Simulation summary

WC gives As1 H6 Na1 (R-3m, no. 166) an average DOS within approximately ±0.4 eV of the Fermi level of 0.071 states/eV per atom. revPBE predicts that the (110) surface of W6Mo (C2/m) (13.0 Å film) has a theoretical band gap of 0.00 eV. r2SCAN meta-GGA predicts that Si4 V1 W1 (C2/m, no. 12) has an a-axis lattice constant of 8.395 angstrom, a unit-cell parameter b of 3.176 angstrom, a lattice parameter c of 6.319 angstrom, a volumetric mass density of 7.384 g/cm3, an average distance from each atom to its closest neighbor of 2.560 angstrom and a cell angle beta (conventional cell) of 112.1 °. r2SCAN meta-GGA gives As substituting for Sn in SnGe3 (Fmm2) (1 in 8) an a-axis lattice constant of 4.155 angstrom, a unit-cell parameter b of 10.02 angstrom, a lattice parameter c of 10.39 angstrom, a mean dopant-site bond length (CN = 4) of 2.547 angstrom and a relative change in mean atomic volume of -0.783 %. DFT (PBEsol) gives geikielite (magnesium titanium trioxide) a theoretical band gap of 3.59 eV. As measured, it has a band gap of 3.7 eV (298 K). PBE+D3(BJ) gives the (110) surface of NaI (Fm-3m) (11.3 Å film) a conduction band minimum below the vacuum level of 2.34 eV. In the lab, NaI (Fm-3m) shows an electron affinity of 1.5 eV. DFT (PBE) gives Bi1 Hf1 Pd1 (I4mm, no. 107) a cell volume per atom of 22.3 A^3/atom. LDA (VWN) predicts that a two-dimensional crystal of Mo1 Se4 Ta1 (Cm, no. 8) (2 layers) has an average DOS within approximately ±0.2 eV of the Fermi level of 0.601 states/eV per atom. DFT (PBE) gives Ge2 N2 O1 (Cmc2_1, no. 36) a theoretical band gap of 2.48 eV. DFT (PBE) gives Pd1 Pt1 (C2/m, no. 12) an average DOS within approximately ±0.2 eV of the Fermi level of 1.976 states/eV per atom and a Fermi-surface average of vF of 2.823 10⁵ m/s. HSE06 hybrid DFT gives a (010)-oriented Se1 Sn3 Te2 surface (C2/m, no. 12) (13.1 Å film) a theoretical lowest direct band-gap energy E_dir of 0.905 eV. DFT-LDA gives a (100)-oriented Si2 Sn1 surface (I-4m2, no. 119) (8.3 Å film, hydrogen-capped) a conduction band minimum below the vacuum level of 3.79 eV. DFT (PBEsol) gives neutral interstitial oxygen (O_i) in lithium fluoride (LiF) (32-atom cell) a maximum host-atom displacement Δr_max of 0.764 angstrom. r2SCAN meta-GGA predicts that a neutral cobalt monovacancy (V_Co) in Co1 Ni1 Si4 (R-3m, no. 166) (24-atom cell) has an average outward breathing displacement of the defect's nearest neighbours of -0.036 angstrom and a maximum host-atom displacement Δr_max of 0.112 angstrom. PET-MAD-S 1.6 (machine-learned potential) predicts that Hf5TiC6 (C2/m) has a Hill shear modulus of 176.5 GPa and an E_Hill of 418.3 GPa. DFT (PBEsol) gives a (100)-oriented Hf1 O8 Si2 Th1 surface (I-4m2, no. 119) (6.9 Å film) a surface energy γ of 0.82 J m-2. PET-OMat-S (machine-learned potential) gives Co2 Mo1 Si2 V1 (Pmn2_1, no. 31) a ΔHf of -0.55 eV atom⁻¹. DFT (PBE) predicts that sulfur replacing phosphorus (S_P) (site 1 of 3) in Al3 As1 Ga3 P5 (Pmm2, no. 25) (1 in 10) has an a-axis lattice constant of 3.920 angstrom, a unit-cell parameter b of 11.94 angstrom, a lattice parameter c of 5.491 angstrom, a mean dopant-site bond length (CN = 4) of 2.467 angstrom and a relative change in mean atomic volume of 0.599 %. DFT (PBEsol) gives P substituting for As in tetragonal BaNi2As2 (I4/mmm) (10% P) an average DOS within approximately ±0.4 eV of the Fermi level of 0.696 states/eV per atom. HSE03 predicts that O6 Sn1 Sr2 Zr1 (P4/mbm, no. 127) has a theoretical lowest direct band-gap energy E_dir of 4.070 eV. DFT (PBE) gives a neutral Al vacancy in Nb2AlC MAX phase (P63/mmc) (32-atom cell) an average outward breathing displacement of the defect's nearest neighbours of -0.012 angstrom and a maximum host-atom displacement Δr_max of 0.074 angstrom. DFT (PBEsol) predicts that the neutral magnesium self-interstitial (Mg_i) in magnesium monosulfide (MgS) (P6_3mc, no. 186) (64-atom cell) (remark: doubtful) has a total spin moment per cell of 0.222 Bohr magnetons and a largest atomic spin magnetic moment of 0.038 Bohr magnetons. MACE-MPA-0 (machine-learned potential) gives Zr substituting for Nb in Nb2CN (R-3m) (1 in 14) a substitution energy of -1.35 eV. DFT (PBEsol) predicts that a neutral La vacancy in hexagonal La2O3 (P-3m1) (30-atom cell) has a total spin moment per cell of 3 Bohr magnetons and a largest atomic spin magnetic moment of 0.286 Bohr magnetons.